DFT results

| formula | symmetry | system | functional | remark | result | experiment |
|---|---|---|---|---|---|---|
| InTlLi5 | R3m | Tl-site Sn (Sn_Tl), 1 in 4 | PBE | - | near-Fermi-level density of states (DOS, window half-width ≈ 0.4 eV) 0.326 states/eV per atom | - |
| Zr2SiGe | Pmn21 | (010) surface, 14.0 Å film | r2SCAN | - | work function Φ 2.6 eV | - |
| In5AlP4As2 | P3m1 | Sn substituting for As (next to 4 In), 1 in 8 | PBEsol | doubtful | energy of substitution 1.3 eV | - |
| Pb2MoWO8 | I-4 | - | PBEsol | - | mean high-frequency relative permittivity 5.306; long-wavelength index of refraction (isotropic average) 2.303; refractive index difference ne − no -0.089 | - |
| CoMnSb4 | P2/m | - | PBEsol | - | near-Fermi-level density of states (DOS, window half-width ≈ 0.2 eV) 0.483 states/eV per atom; spin polarisation of the electronic states near the Fermi level -35.33 %; modulus of rigidity (Hill average) 59.31 GPa; modulus of elasticity (Hill average) 146.1 GPa; largest single-site spin moment (m_max) 2.042 Bohr magnetons | - |
| Ag2Mg | Cmcm | - | PBEsol | - | V/N 17 Å³ per atom | - |
| beta-InSe | - | neutral In vacancy (V_In), 32-atom cell, Se-rich | LDA | - | E_form 1.5 eV | - |
| NbTaZr2N4 | Pmm2 | Nb-site Sb (Sb_Nb), 1 in 4 | PBEsol | - | energy of substitution 5.7 eV | - |
| antifluorite Li2Se | - | Se-site Cl (Cl_Se), 1 in 16 | PBE | - | energy of substitution 1.3 eV | - |
| TiSc3N4 | Pm-3m | - | PBEsol | - | polycrystalline transverse sound velocity 6.228 km s⁻¹; Debye temperature derived from elastic moduli 930.3 K | - |
| Al2PAs | R3m | - | HSE06+D3(BJ) | - | theoretical Eg (direct) 2.914 eV | - |
| MgZnSiS4 | Imma | - | PBEsol | - | formation energy -0.8 eV atom⁻¹ | - |
| TiHf2C3 | I4/mmm | neutral C vacancy (V_C) (next to 2 Hf and 4 Ti), 30-atom cell | PBEsol | - | average outward displacement of the defect's nearest neighbors 0.119 Å; largest displacement magnitude among host-lattice atoms 0.153 Å | - |
| Ni2Pd2SiGe3 | Pm | Si-site Al (Al_Si), 1 in 4 | PBEsol | - | energy of substitution -0.3 eV | - |
| ZnCdO2 | P3m1 | neutral Zn vacancy (V_Zn) (site 3 of 3), 36-atom cell, from the pure elements | SevenNet-l3i5 (machine-learned potential) | - | E_form 4.8 eV | - |
| Cr3NbTa2N6 | P31m | - | SCAN | - | magnetization M 0.4 μ_B/atom | - |
| perovskite MgKF3 | Pm-3m | neutral F vacancy (V_F), 40-atom cell | PBE | - | net spin magnetisation per cell 1 Bohr magnetons; largest single-site spin moment (m_max) 0.020 Bohr magnetons | - |
| 4H-SiC | - | - | HSE06@PBE | - | theoretical band gap Eg 3.2 eV | band gap = 3.2 eV (4H, indirect) |
| V3Si4As2 | C222 | (001) surface, 12.9 Å film | PET-MAD-S 1.6 (machine-learned potential) | - | surface energy 2.0 J/m2 | - |
| LuY2LaO6 | Pm | neutral Y vacancy (V_Y) (4-fold site), 30-atom cell | PBEsol | - | average outward displacement of the defect's nearest neighbors 0.392 Å; largest displacement magnitude among host-lattice atoms 1.144 Å | - |
| Nb2O5 | Pmmn | (010) surface, 6.4 Å film | r2SCAN+rVV10 | - | conduction band minimum below the vacuum level 3.8 eV | Nb2O5 (phase not stated): electron affinity = 4.25 eV (from conduction band minimum versus vacuum) |
| Sn3Se2S4 | - | two-dimensional crystal | LDA | - | valence band maximum below the vacuum level 6.7 eV | - |
| Cr3S4(001) slab | C2/m | 10.4 Å film | PBEsol | not the ground state | surface energy 1.5 J/m2 | - |
| PdTiSi2(010) slab | Pmc21 | 9.5 Å film | PBEsol | - | average nearest-neighbor distance 2.413 Å; geometric slab thickness excluding atomic radii 8.805 Å; shortest interatomic distance 2.343 Å | - |
| ZnHg2SeTe2(100) slab | Imm2 | 8.8 Å film | HSEsol | - | valence band maximum below the vacuum level 5.6 eV | - |
| Al3As2Sb | P3m1 | neutral Al-on-As antisite defect (Al_As) (site 4 of 4), 36-atom cell, from the pure elements | r2SCAN | doubtful: it includes the strain energy of another functional's geometry | E_form 3.7 eV | - |
| Zn3HgS4 | P-4m2 | Hg-site Sb (Sb_Hg), under +1.2% of biaxial strain in the (001) plane (on the ordered crystal's own axes), 1 in 4 | PBE | doubtful: it includes the strain energy of another functional's geometry | energy of substitution 1.7 eV | - |
| Ge2SbAuTe5 | P3m1 | As substituting for Te (next to 6 Ge), 1 in 20 | optB88-vdW | - | near-Fermi-level density of states (DOS, window half-width ≈ 0.4 eV) 0.506 states/eV per atom | - |
| Ga3In2As3Sb2 | P1 | Sb-site Ge (Ge_Sb) (next to 1 Ga and 3 In), 1 in 6 | PBEsol | doubtful | energy of substitution 0.4 eV | - |
| rhombohedral CrBr3 | - | two-dimensional crystal, 1 layer | vdW-DF2 | - | largest single-site spin moment (m_max) 3.160 Bohr magnetons | - |
| InSc3N4 | Pm-3m | - | r2SCAN | - | highest zone-center phonon frequency of the computed cell 545.6 cm^-1; mixing energy relative to ScN and InN in the Fm-3m structure 47.09 meV per atom | - |
| Al4GaP4As | Cm | neutral Al vacancy (V_Al) (site 1 of 4), 30-atom cell | PBE | - | average outward displacement of the defect's nearest neighbors -0.020 Å; largest displacement magnitude among host-lattice atoms 0.073 Å | - |